According to r2SCAN, La2HgGe2 (space group P4/mbm) has an interband part of Im ε(ω) at a photon energy of 0.5 eV of 32, an interband part of Im ε(ω) at a photon energy of 0.75 eV of 23, an interband part of Im ε(ω) at a photon energy of 1 eV of 23, an interband part of Im ε(ω) at a photon energy of 1.25 eV of 26, an interband part of Im ε(ω) at a photon energy of 1.5 eV of 24 and an interband part of Im ε(ω) at a photon energy of 2 eV of 20.

At the r2SCAN level, BaAgAu4Sn2 (space group #166) shows an interband part of Im ε(ω) at a photon energy of 0.5 eV of 35, an interband part of Im ε(ω) at a photon energy of 0.75 eV of 49, an interband part of Im ε(ω) at a photon energy of 1 eV of 59, an interband part of Im ε(ω) at a photon energy of 1.25 eV of 38, an interband part of Im ε(ω) at a photon energy of 1.5 eV of 25 and an interband part of Im ε(ω) at a photon energy of 2 eV of 18.